Relaxed structures from a DFT study of AlH3(N(CH3)3) adsorbed on Rh(111) precovered with 1.9 acac per nm²

They can include metastable forms and reference structures, such as a clean host or a free molecule. Learned potentials proposed many of the starting structures, and made any amorphous part.

A slab (AlC18H33NO6Rh100), relaxed in rev-vdW-DF2 with the first 50 atoms held:
159
Lattice="13.4753 0 0 -6.7377 11.67 0 0 0 25" pbc="T T F"
Rh 0 1.556 6
Rh 2.695 1.556 6
Rh 5.39 1.556 6
Rh 8.085 1.556 6
Rh 10.78 1.556 6
Rh -1.347 3.89 6
Rh 1.348 3.89 6
Rh 4.043 3.89 6
Rh 6.738 3.89 6
Rh 9.433 3.89 6
Rh -2.695 6.224 6
Rh 0 6.224 6
Rh 2.695 6.224 6
Rh 5.39 6.224 6
Rh 8.085 6.224 6
Rh -4.043 8.558 6
Rh -1.347 8.558 6
Rh 1.348 8.558 6
Rh 4.043 8.558 6
Rh 6.738 8.558 6
Rh -5.39 10.892 6
Rh -2.695 10.892 6
Rh 0 10.892 6
Rh 2.695 10.892 6
Rh 5.39 10.892 6
Rh 1.348 0.778 8.2
Rh 4.043 0.778 8.2
Rh 6.738 0.778 8.2
Rh 9.433 0.778 8.2
Rh 12.128 0.778 8.2
Rh 0 3.112 8.2
Rh 2.695 3.112 8.2
Rh 5.39 3.112 8.2
Rh 8.085 3.112 8.2
Rh 10.78 3.112 8.2
Rh -1.347 5.446 8.2
Rh 1.348 5.446 8.2
Rh 4.043 5.446 8.2
Rh 6.738 5.446 8.2
Rh 9.433 5.446 8.2
Rh -2.695 7.78 8.2
Rh 0 7.78 8.2
Rh 2.695 7.78 8.2
Rh 5.39 7.78 8.2
Rh 8.085 7.78 8.2
Rh -4.043 10.114 8.2
Rh -1.347 10.114 8.2
Rh 1.348 10.114 8.2
Rh 4.043 10.114 8.2
Rh 6.738 10.114 8.2
Rh -1.343 2.329 10.349
Rh -0.001 4.667 10.348
Rh -4.032 7.003 10.34
Rh -5.393 9.343 10.348
Rh 2.688 0.023 10.371
Rh 8.08 0.008 10.394
Rh 13.465 0.015 10.402
Rh 1.342 2.334 10.357
Rh 4.029 2.326 10.382
Rh 6.733 2.331 10.372
Rh 9.415 2.32 10.372
Rh 2.689 4.664 10.366
Rh 5.41 4.662 10.408
Rh 8.089 4.656 10.354
Rh 10.787 4.654 10.369
Rh -1.359 6.965 10.415
Rh 1.326 6.997 10.368
Rh 4.057 7.001 10.376
Rh 6.75 6.985 10.396
Rh -2.686 9.341 10.368
Rh -0.013 9.339 10.376
Rh 2.693 9.327 10.362
Rh 5.389 9.343 10.376
Rh -1.347 11.666 10.382
Rh 4.047 11.666 10.362
Rh 5.377 1.583 12.51
Rh 10.796 1.558 12.507
Rh -1.371 3.872 12.504
Rh 4.052 3.898 12.51
Rh 2.708 6.248 12.492
Rh 8.108 6.285 12.528
Rh -4.063 8.586 12.5
Rh 1.359 8.553 12.505
Rh 6.752 8.577 12.523
Rh -5.406 10.876 12.511
Rh 2.689 10.891 12.498
Rh 0.019 1.539 12.645
Rh 2.68 1.584 12.602
Rh 8.102 1.561 12.61
Rh 9.459 3.876 12.562
Rh 1.374 3.956 12.587
Rh -2.734 6.217 12.591
Rh 0.018 6.205 12.621
Rh 5.393 6.221 12.591
Rh -1.346 8.49 12.597
Rh 4.031 8.579 12.617
Rh -2.757 10.94 12.612
Rh 5.389 10.902 12.617
Rh 6.762 3.883 12.703
Rh 0.043 10.916 12.66
H -1.279 8.116 14.177
H -2.989 11.136 14.222
O 9.297 5.957 14.287
H 0.13 10.974 14.342
C 0.343 3.302 14.417
Al -1.442 10.042 14.376
C 9.103 4.589 14.501
O 2.135 1.665 14.596
O 7.855 1.875 14.647
H -0.749 3.428 14.586
C 7.65 4.283 14.639
O 0.353 5.697 14.614
C 0.828 1.932 14.686
C 1.067 4.567 14.65
O 5.362 6.422 14.723
O 5.051 10.717 14.73
C 7.125 2.964 14.821
C 4.194 8.471 14.766
C 5.436 7.703 14.865
H 7.042 5.104 15.043
C 4.096 9.898 14.975
H 3.315 7.885 15.068
H 5.222 1.987 15.167
H 2.973 5.41 15.223
H 7.555 7.676 15.274
H 2.616 11.448 15.329
H -2.42 4.41 15.392
H 6.807 9.321 15.382
H 10.031 2.934 15.547
H 2.821 3.65 15.527
C 2.286 4.608 15.539
C 5.845 2.787 15.605
H 5.26 3.716 15.636
C 10.035 4.033 15.558
C 6.662 8.249 15.561
H 2.022 9.77 15.585
H 0.348 0.084 15.684
H 12.5 1.274 15.714
C 2.883 10.444 15.69
C 0.115 1.154 15.766
H -3.04 8.021 15.835
H -3.92 9.577 15.886
N -1.841 9.723 16.306
H -0.641 7.966 16.369
C -3.135 8.978 16.369
H -2.772 11.618 16.532
H 6.108 2.494 16.639
H 9.699 4.378 16.556
H 1.953 4.829 16.57
H 6.49 8.101 16.648
H 0.472 1.523 16.746
H 3.144 10.524 16.763
C -0.762 8.905 16.928
H 0.18 9.468 16.899
H -1.026 11.581 16.931
C -1.974 11.03 17.007
H -3.397 8.795 17.424
H -1.024 8.684 17.975
H -2.219 10.86 18.068

A slab (AlC18H33NO6Rh100), relaxed in rev-vdW-DF2 with the first 50 atoms held:
159
Lattice="13.4753 0 0 -6.7377 11.67 0 0 0 25" pbc="T T F"
Rh 0 1.556 6
Rh 2.695 1.556 6
Rh 5.39 1.556 6
Rh 8.085 1.556 6
Rh 10.78 1.556 6
Rh -1.347 3.89 6
Rh 1.348 3.89 6
Rh 4.043 3.89 6
Rh 6.738 3.89 6
Rh 9.433 3.89 6
Rh -2.695 6.224 6
Rh 0 6.224 6
Rh 2.695 6.224 6
Rh 5.39 6.224 6
Rh 8.085 6.224 6
Rh -4.043 8.558 6
Rh -1.347 8.558 6
Rh 1.348 8.558 6
Rh 4.043 8.558 6
Rh 6.738 8.558 6
Rh -5.39 10.892 6
Rh -2.695 10.892 6
Rh 0 10.892 6
Rh 2.695 10.892 6
Rh 5.39 10.892 6
Rh 1.348 0.778 8.2
Rh 4.043 0.778 8.2
Rh 6.738 0.778 8.2
Rh 9.433 0.778 8.2
Rh 12.128 0.778 8.2
Rh 0 3.112 8.2
Rh 2.695 3.112 8.2
Rh 5.39 3.112 8.2
Rh 8.085 3.112 8.2
Rh 10.78 3.112 8.2
Rh -1.347 5.446 8.2
Rh 1.348 5.446 8.2
Rh 4.043 5.446 8.2
Rh 6.738 5.446 8.2
Rh 9.433 5.446 8.2
Rh -2.695 7.78 8.2
Rh 0 7.78 8.2
Rh 2.695 7.78 8.2
Rh 5.39 7.78 8.2
Rh 8.085 7.78 8.2
Rh -4.043 10.114 8.2
Rh -1.347 10.114 8.2
Rh 1.348 10.114 8.2
Rh 4.043 10.114 8.2
Rh 6.738 10.114 8.2
Rh 0.005 0.007 10.342
Rh 8.085 9.329 10.343
Rh 1.347 2.349 10.36
Rh 4.053 2.323 10.363
Rh 6.728 2.319 10.392
Rh 9.429 2.337 10.376
Rh 12.118 2.335 10.356
Rh -2.694 4.664 10.387
Rh 0.001 4.673 10.38
Rh 2.693 4.672 10.354
Rh 5.392 4.678 10.38
Rh 8.093 4.657 10.364
Rh -4.035 6.997 10.351
Rh -1.34 7.006 10.372
Rh 1.344 7.001 10.364
Rh 4.038 7.006 10.369
Rh 6.723 6.989 10.362
Rh -2.693 9.347 10.367
Rh 0.004 9.343 10.362
Rh 2.715 9.33 10.41
Rh 5.39 9.329 10.352
Rh -4.056 11.645 10.413
Rh -1.347 11.658 10.387
Rh 1.353 11.668 10.4
Rh 4.052 11.657 10.397
Rh 10.779 1.55 12.539
Rh 0.001 1.575 12.496
Rh 2.668 1.563 12.493
Rh 4.059 3.895 12.507
Rh 6.718 3.898 12.504
Rh -2.723 6.25 12.527
Rh 2.696 6.229 12.5
Rh 8.096 6.238 12.504
Rh -4.044 8.547 12.504
Rh 6.768 8.542 12.536
Rh -1.379 8.561 12.537
Rh 1.354 8.556 12.509
Rh 5.414 10.956 12.533
Rh 5.365 1.548 12.594
Rh 8.084 1.589 12.598
Rh -1.415 3.853 12.597
Rh 1.428 3.863 12.63
Rh 9.417 3.911 12.615
Rh 5.402 6.221 12.598
Rh -0.004 6.316 12.643
Rh -5.428 10.88 12.579
Rh -0.001 10.878 12.56
Rh 2.697 10.884 12.574
Rh 4.072 8.55 12.7
Rh -2.743 10.903 12.716
H -1.596 3.63 14.206
H 1.709 3.87 14.261
H -0.01 6.527 14.288
O 6.67 10.596 14.28
Al -0.017 4.649 14.36
C 6.449 9.229 14.48
O 5.126 1.139 14.627
O 5.126 6.535 14.622
C 4.994 8.956 14.629
O -0.003 10.443 14.637
C 4.14 0.267 14.73
C 8.319 1.528 14.742
O 2.765 11.139 14.655
O 9.26 3.742 14.769
C 4.431 7.651 14.794
C -2.39 10.493 14.8
C 9.547 0.738 14.879
H 2.582 1.755 14.929
H 7.416 0.964 15.012
C 8.256 2.959 14.967
H 4.402 9.789 15.03
C -1.088 9.912 15.039
H 2.542 6.703 15.147
H -5.04 8.765 15.198
H -3.222 9.931 15.232
H 6.831 4.564 15.252
H 2.044 0.098 15.367
H 11.637 0.721 15.398
C 2.887 0.802 15.399
H 6.152 2.91 15.526
C 7.387 8.609 15.495
C 7.037 3.55 15.629
C 3.154 7.507 15.585
H 7.201 7.529 15.573
H 2.574 8.442 15.596
C 10.706 1.214 15.717
H 10.798 2.302 15.675
H -0.065 8.216 15.843
H -1.862 8.123 15.967
C -0.985 8.783 16.032
H -0.558 2.406 16.135
H -2.262 4.311 16.243
N -0.134 4.48 16.362
H 3.15 1.021 16.453
H 1.148 2.796 16.479
H -1.647 5.955 16.534
H 7.221 9.081 16.483
H 3.415 7.222 16.623
C 0.108 3.053 16.717
H 7.276 3.645 16.706
H 1.882 5.027 16.723
H 10.493 0.908 16.761
C -1.505 4.895 16.782
H 0.711 6.376 16.807
C 0.878 5.321 17.054
H -0.941 9.207 17.052
H -0.074 2.905 17.794
H -1.616 4.751 17.869
H 0.792 5.18 18.144

A slab (AlC18H33NO6Rh100), relaxed in rev-vdW-DF2 with the first 50 atoms held:
159
Lattice="13.4753 0 0 -6.7377 11.67 0 0 0 25" pbc="T T F"
Rh 0 1.556 6
Rh 2.695 1.556 6
Rh 5.39 1.556 6
Rh 8.085 1.556 6
Rh 10.78 1.556 6
Rh -1.347 3.89 6
Rh 1.348 3.89 6
Rh 4.043 3.89 6
Rh 6.738 3.89 6
Rh 9.433 3.89 6
Rh -2.695 6.224 6
Rh 0 6.224 6
Rh 2.695 6.224 6
Rh 5.39 6.224 6
Rh 8.085 6.224 6
Rh -4.043 8.558 6
Rh -1.347 8.558 6
Rh 1.348 8.558 6
Rh 4.043 8.558 6
Rh 6.738 8.558 6
Rh -5.39 10.892 6
Rh -2.695 10.892 6
Rh 0 10.892 6
Rh 2.695 10.892 6
Rh 5.39 10.892 6
Rh 1.348 0.778 8.2
Rh 4.043 0.778 8.2
Rh 6.738 0.778 8.2
Rh 9.433 0.778 8.2
Rh 12.128 0.778 8.2
Rh 0 3.112 8.2
Rh 2.695 3.112 8.2
Rh 5.39 3.112 8.2
Rh 8.085 3.112 8.2
Rh 10.78 3.112 8.2
Rh -1.347 5.446 8.2
Rh 1.348 5.446 8.2
Rh 4.043 5.446 8.2
Rh 6.738 5.446 8.2
Rh 9.433 5.446 8.2
Rh -2.695 7.78 8.2
Rh 0 7.78 8.2
Rh 2.695 7.78 8.2
Rh 5.39 7.78 8.2
Rh 8.085 7.78 8.2
Rh -4.043 10.114 8.2
Rh -1.347 10.114 8.2
Rh 1.348 10.114 8.2
Rh 4.043 10.114 8.2
Rh 6.738 10.114 8.2
Rh -1.346 2.33 10.339
Rh -2.697 4.673 10.349
Rh -5.39 9.343 10.337
Rh 2.692 0.037 10.398
Rh 5.4 0.005 10.37
Rh 8.091 0.01 10.384
Rh 1.352 2.347 10.373
Rh 6.743 2.337 10.369
Rh 9.419 2.322 10.363
Rh 4.041 2.359 10.399
Rh 0.012 4.668 10.368
Rh 2.697 4.677 10.365
Rh 5.408 4.662 10.38
Rh 8.092 4.667 10.354
Rh -4.041 7.027 10.373
Rh -1.372 6.979 10.386
Rh 1.344 6.999 10.353
Rh 4.043 7.005 10.403
Rh 6.736 6.98 10.408
Rh -2.695 9.346 10.393
Rh -0.009 9.337 10.378
Rh 2.7 9.323 10.368
Rh 5.392 9.334 10.368
Rh -6.726 11.665 10.39
Rh 4.058 11.656 10.371
Rh -0.036 1.559 12.508
Rh 5.408 1.578 12.501
Rh 10.805 1.576 12.504
Rh -1.345 3.883 12.505
Rh 4.107 3.903 12.536
Rh 9.474 3.876 12.544
Rh -0.021 6.214 12.51
Rh 5.405 6.215 12.544
Rh 8.102 6.284 12.538
Rh 1.356 8.536 12.516
Rh -5.38 10.922 12.544
Rh 2.703 10.901 12.49
Rh 2.708 1.622 12.607
Rh 8.121 1.563 12.598
Rh -2.728 6.22 12.599
Rh 2.661 6.233 12.633
Rh -1.341 8.491 12.605
Rh -4.102 8.614 12.579
Rh 4.025 8.585 12.608
Rh 6.701 8.56 12.56
Rh 0.069 10.917 12.646
Rh -2.709 10.972 12.6
Rh 1.3 3.895 12.666
Rh 6.798 3.894 12.697
Rh 5.388 10.904 12.719
H -1.318 8.078 14.175
H -2.848 11.2 14.233
O 9.319 5.928 14.278
O -5.074 9.721 14.316
H 0.231 10.977 14.305
O 4.186 4.853 14.384
Al -1.378 10.053 14.371
C 9.124 4.563 14.489
C 7.111 9.226 14.508
O 7.936 1.855 14.646
O 2.684 2.243 14.603
C 2.973 5.413 14.617
O 4.109 9.066 14.614
C 1.681 3.095 14.749
C 7.67 4.248 14.651
C 1.781 4.539 14.659
C 6.149 10.362 14.659
C 4.729 10.223 14.803
C 7.19 2.916 14.866
H 0.132 1.608 14.998
H 0.915 5.058 15.087
H 7.066 5.051 15.096
H 6.597 11.251 15.122
H 2.938 11.383 15.182
H 5.337 1.877 15.251
H -2.361 4.276 15.253
H 7.841 7.386 15.375
C 0.482 2.534 15.488
H -0.356 3.242 15.538
C 10.083 3.996 15.515
H 3.825 7.179 15.538
H 6.072 7.637 15.549
H 11.192 0.548 15.63
H 10.001 2.901 15.56
C 7.053 8.131 15.556
C 3.948 11.243 15.601
C 5.948 2.685 15.686
C 2.997 6.481 15.69
H 2.061 7.059 15.691
H 5.323 3.583 15.754
H -2.705 8.003 16.077
H -3.637 9.519 16.163
H -0.291 8.04 16.289
N -1.529 9.761 16.332
H 0.801 2.269 16.513
H 9.843 4.416 16.512
H 7.208 8.581 16.557
C -2.776 8.977 16.582
H 0.574 9.576 16.591
H 3.84 10.865 16.635
H -2.473 11.637 16.644
H 6.268 2.377 16.699
H 3.111 5.986 16.674
C -0.339 9.004 16.811
H -0.691 11.646 16.82
C -1.607 11.076 17.024
H -2.903 8.83 17.667
H -0.42 8.835 17.897
H -1.715 10.919 18.109

A slab (AlC18H33NO6Rh100), relaxed in rev-vdW-DF2 with the first 50 atoms held:
159
Lattice="13.4753 0 0 -6.7377 11.67 0 0 0 25" pbc="T T F"
Rh 0 1.556 6
Rh 2.695 1.556 6
Rh 5.39 1.556 6
Rh 8.085 1.556 6
Rh 10.78 1.556 6
Rh -1.347 3.89 6
Rh 1.348 3.89 6
Rh 4.043 3.89 6
Rh 6.738 3.89 6
Rh 9.433 3.89 6
Rh -2.695 6.224 6
Rh 0 6.224 6
Rh 2.695 6.224 6
Rh 5.39 6.224 6
Rh 8.085 6.224 6
Rh -4.043 8.558 6
Rh -1.347 8.558 6
Rh 1.348 8.558 6
Rh 4.043 8.558 6
Rh 6.738 8.558 6
Rh -5.39 10.892 6
Rh -2.695 10.892 6
Rh 0 10.892 6
Rh 2.695 10.892 6
Rh 5.39 10.892 6
Rh 1.348 0.778 8.2
Rh 4.043 0.778 8.2
Rh 6.738 0.778 8.2
Rh 9.433 0.778 8.2
Rh 12.128 0.778 8.2
Rh 0 3.112 8.2
Rh 2.695 3.112 8.2
Rh 5.39 3.112 8.2
Rh 8.085 3.112 8.2
Rh 10.78 3.112 8.2
Rh -1.347 5.446 8.2
Rh 1.348 5.446 8.2
Rh 4.043 5.446 8.2
Rh 6.738 5.446 8.2
Rh 9.433 5.446 8.2
Rh -2.695 7.78 8.2
Rh 0 7.78 8.2
Rh 2.695 7.78 8.2
Rh 5.39 7.78 8.2
Rh 8.085 7.78 8.2
Rh -4.043 10.114 8.2
Rh -1.347 10.114 8.2
Rh 1.348 10.114 8.2
Rh 4.043 10.114 8.2
Rh 6.738 10.114 8.2
Rh -1.346 2.33 10.339
Rh -2.697 4.673 10.349
Rh -5.39 9.343 10.337
Rh 2.692 0.037 10.398
Rh 5.4 0.005 10.37
Rh 8.091 0.01 10.384
Rh 1.352 2.347 10.373
Rh 6.743 2.337 10.369
Rh 9.419 2.322 10.363
Rh 4.041 2.359 10.399
Rh 0.013 4.668 10.369
Rh 2.697 4.677 10.365
Rh 5.408 4.662 10.38
Rh 8.092 4.667 10.354
Rh -4.041 7.028 10.373
Rh -1.372 6.98 10.386
Rh 1.344 7 10.353
Rh 4.043 7.005 10.403
Rh 6.736 6.981 10.408
Rh -2.695 9.345 10.393
Rh -0.009 9.337 10.378
Rh 2.7 9.324 10.368
Rh 5.392 9.334 10.367
Rh -6.726 11.665 10.39
Rh 4.057 11.656 10.371
Rh -0.036 1.559 12.507
Rh 5.408 1.579 12.501
Rh 10.805 1.576 12.504
Rh -1.345 3.883 12.505
Rh 4.107 3.903 12.536
Rh 9.475 3.876 12.544
Rh -0.021 6.213 12.51
Rh 5.405 6.216 12.544
Rh 8.102 6.284 12.538
Rh 1.357 8.537 12.516
Rh -5.38 10.922 12.544
Rh 2.703 10.901 12.491
Rh 2.708 1.622 12.607
Rh 8.122 1.564 12.598
Rh -2.727 6.22 12.599
Rh 2.661 6.233 12.633
Rh -1.34 8.491 12.605
Rh -4.102 8.614 12.579
Rh 4.025 8.585 12.608
Rh 6.701 8.561 12.559
Rh 0.069 10.918 12.647
Rh -2.709 10.972 12.598
Rh 1.3 3.895 12.666
Rh 6.798 3.894 12.697
Rh 5.388 10.904 12.719
H -1.296 8.081 14.177
H -2.852 11.202 14.229
O 9.319 5.928 14.278
O -5.075 9.72 14.316
H 0.226 10.978 14.308
O 4.185 4.853 14.385
Al -1.381 10.054 14.372
C 9.124 4.564 14.489
C 7.11 9.226 14.508
O 7.938 1.855 14.645
O 2.683 2.242 14.603
C 2.973 5.413 14.617
O 4.108 9.066 14.614
C 1.68 3.095 14.749
C 7.671 4.249 14.651
C 1.78 4.539 14.659
C 6.149 10.362 14.659
C 4.728 10.223 14.803
C 7.191 2.916 14.865
H 0.132 1.607 14.997
H 0.915 5.058 15.087
H 7.066 5.051 15.096
H 6.597 11.251 15.122
H 5.339 1.876 15.25
H 2.938 11.384 15.181
H -2.361 4.278 15.254
H 7.838 7.385 15.374
C 0.481 2.534 15.487
H -0.357 3.241 15.536
C 10.083 3.997 15.515
H 3.823 7.18 15.537
H 6.07 7.636 15.546
H 11.192 0.548 15.629
H 10.002 2.902 15.56
C 7.051 8.13 15.555
C 3.947 11.243 15.601
C 5.949 2.684 15.685
C 2.996 6.481 15.689
H 2.06 7.059 15.69
H 5.323 3.581 15.754
H -2.67 7.972 16.066
H -3.646 9.46 16.136
H -0.258 8.083 16.311
N -1.549 9.765 16.333
H 0.799 2.269 16.512
H 9.843 4.416 16.512
H 7.204 8.579 16.557
C -2.776 8.944 16.567
H 0.554 9.646 16.625
H 3.839 10.865 16.634
H -2.552 11.614 16.621
H 6.27 2.376 16.698
H 3.11 5.987 16.674
H 5.962 0.004 16.833
C -0.344 9.046 16.831
C -1.679 11.079 17.019
H -2.913 8.797 17.651
H -0.437 8.875 17.916
H -1.803 10.92 18.102
